First-principles data

Al₄SnSiO₁₀ in Amm2 by GGA-PBEsol -> ΔEf -2.7 eV per atom
Pb₂SnRuO₆ in P4/mmm by SevenNet-l3i5 (machine-learned potential) -> ΔEf -1.1 eV per atom
Co2PBr in R3m by GGA-PBE -> ΔEf 0.0 eV per atom
Pb2SiGe3 in P3m1 by GGA-PBEsol -> ΔEf 0.2 eV per atom
VSnS₄, atomically thin sheet by GGA-PBE (remark: doubtful: it includes the strain energy of another functional's geometry) -> ΔEf -0.5 eV per atom
Ag₅PS₄Cl₂ in Amm2 by GGA-PBEsol -> ΔEf -0.3 eV per atom
Ga₂In₃P₅ in Imm2 by DFT-LDA (remark: doubtful: it includes the strain energy of another functional's geometry) -> ΔEf -0.3 eV per atom
Sn₆N in P-31c by GGA-PBEsol (remark: doubtful: it includes the strain energy of another functional's geometry) -> ΔEf 0.1 eV per atom
YZrNO₂ in Pmma by GGA-PBEsol -> ΔEf -2.6 eV per atom
Co₃Ni in Pm-3m by GGA-PBEsol -> ΔEf 0.0 eV per atom
PbReS₂Se₂ in P3m1 by DFT-LDA (remark: doubtful: it includes the strain energy of another functional's geometry) -> ΔEf 0.0 eV per atom
Cu2AsBr in P3m1 by PBEsol+D3 (remark: doubtful: it includes the strain energy of another functional's geometry) -> ΔEf 0.0 eV per atom
Pd₂Ir₂GeSi in P-6m2 by GGA-PBEsol -> ΔEf -0.2 eV per atom
BaSrPb₂O₆ in P4/mmm by GGA-PBEsol -> ΔEf -1.7 eV per atom
Ba₂ZrSnO₆ in P4/mmm by GGA-PBEsol -> ΔEf -2.8 eV per atom
Nb2WO6 in P42/mnm by LAK (remark: doubtful: it includes the strain energy of another functional's geometry) -> ΔEf -2.6 eV per atom
HfZr₂SnO₈ in P-4m2 by GGA-PBEsol -> ΔEf -3.1 eV per atom
Pb₄C₃Ge in P-4m2 by GGA-PBE (remark: doubtful: it includes the strain energy of another functional's geometry) -> ΔEf 1.2 eV per atom
Cs₂Tl₂Br₃Cl₃ in Fmm2 by r2SCAN+D4 (remark: doubtful: it includes the strain energy of another functional's geometry) -> ΔEf -1.5 eV per atom
Pt₃NiSiGe₃ in Pm by GGA-PBE (remark: doubtful: it includes the strain energy of another functional's geometry) -> ΔEf -0.5 eV per atom
PtPdGeSi in Pm by PET-OMat-S (machine-learned potential) -> ΔEf -0.5 eV per atom
Cd5Se4Te in I-4m2 by revPBE+D3(BJ) -> ΔEf -0.5 eV per atom
Mg₃Sb₂ in P-3m1 by r²SCAN -> ΔEf -0.5 eV per atom [measured: formation enthalpy -68.1 kcal/mol]
BaTiCO in P3m1 by PW91 -> ΔEf -1.2 eV per atom
Co₄HfZrGe₄ in Cmmm by MACE-MPA-0 (machine-learned potential) -> ΔEf -0.5 eV per atom
cubic perovskite PbTiO₃ by GGA-PBE -> ΔEf -2.3 eV per atom [measured: PbTiO3 (tetragonal, P4mm): formation enthalpy -1145.2 kJ/mol (298 K)]
NbWV2O8 in Imm2 by r²SCAN (remark: doubtful: it includes the strain energy of another functional's geometry) -> ΔEf -2.6 eV per atom
HfMoN2O2 in C2/m by TPSS (remark: doubtful: it includes the strain energy of another functional's geometry) -> ΔEf -1.6 eV per atom
CuScW₂O₈ in P2 by GGA-PBE -> ΔEf -2.3 eV per atom
Ta2Si3C5 in R3m by GGA-PBEsol -> ΔEf 0.3 eV per atom
Fe3Pt2Ni3 in P4mm by GGA-PBEsol -> ΔEf -0.1 eV per atom
Pb₄MgSe₃Te₂ in R3m by r²SCAN (remark: doubtful: it includes the strain energy of another functional's geometry) -> ΔEf -0.7 eV per atom